{"compound": "diamond cubic silicon", "system": "substitutional Au impurity, charge 0, spin 1/2, about C1 symmetry, nucleus: Si with 3 Si at 2.33 to 2.36 Å and 1 Au at 2.44 Å, with the most spin", "method": "HSE06 hybrid DFT", "remark": "not the lowest state that a search found; the ground state is unsure; the isotropic part lacks core polarization", "²⁹Si A-tensor principal component of least magnitude [MHz]": -72.2, "middle principal silicon-29 HFC value by magnitude [MHz]": -73.0, "²⁹Si principal hyperfine coupling constant of largest magnitude [MHz]": -153}
{"compound": "β-Si3N4", "space_group": "P63/m", "system": "C on N's site next to Ge on Si's site, charge 0, spin 1/2, on the N site with 3 Si at a mean 1.73 Å, about Cs symmetry, nucleus: Si with 3 N at 1.73 Å and 1 C at 1.80 Å, 1.8 Å from the atom with the most spin, mean of 2 alike", "method": "HSE06 hybrid DFT", "remark": "the isotropic part lacks core polarization", "²⁹Si A-tensor principal component of least magnitude [MHz]": 35.0, "middle principal silicon-29 HFC value by magnitude [MHz]": 38.0, "²⁹Si principal hyperfine coupling constant of largest magnitude [MHz]": 39.7}
{"compound": "4H-silicon carbide", "system": "P–vacancy complex (P_{Si}–V_{Si}), 4H polytype, charge 0, spin 3/2, on the hexagonal site of Si and the quasi-cubic site of Si, about Cs symmetry, nucleus: Si with 4 C at 1.84 to 1.90 Å, 3.71 Å from the atom with the most spin, mean of 2 alike", "method": "HSE06 hybrid DFT", "remark": "the isotropic part lacks core polarization", "²⁹Si A-tensor principal component of least magnitude [MHz]": 9.33, "middle principal silicon-29 HFC value by magnitude [MHz]": 9.87, "²⁹Si principal hyperfine coupling constant of largest magnitude [MHz]": 10.2}